Computed values

compound  system  functional  remark  result
SiMe3Cl adsorbed on hydroxylated monoclinic ZrO2(-111), with 4.5 bridging OH per nm²  coverage 0.75 per nm², intact  r2SCAN+rVV10  at best metastable, as a reacted form is lower in r2SCAN+rVV10  substrate deformation energy E$_{def}$,sub 0.04 eV; adsorbate strain energy (distortion/interaction analysis) 0.03 eV; interaction energy between the distorted adsorbate and distorted surface -0.75 eV; nonlocal dispersion component of E$_{ads}$ -0.38 eV
Ir on Pd's site in free-standing monolayer PdS2 (pentagonal)  -  r2SCAN+rVV10  -  stable charge state at midgap Fermi level 0.00 e
SOF$_{4}$⁺ → O⁺ + SF$_{4}$ in the gas phase  -  ωB97M-V//ωB97X-D3(BJ)  not checked against measurements  ΔE$_{diss}$(0 K) 5.22 eV
clean W(110)  Mo atom (bonded to 5 Cl, and to 2 W of the surface) of intact adsorbed MoCl5, adsorbed at an areal density of 0.88/nm²  PBEsol ΔSCF on r2SCAN+rVV10 geometries  its lab check passed, but had no case like this; may be in another magnetic state; its calibration, in a metal, may not carry over; at best metastable, as a reacted form is lower; less sure for a transition metal in a compound  Mo 3d5/2 XPS peak position on a Fermi-referenced binding-energy scale calibrated with one measured line 227.93 eV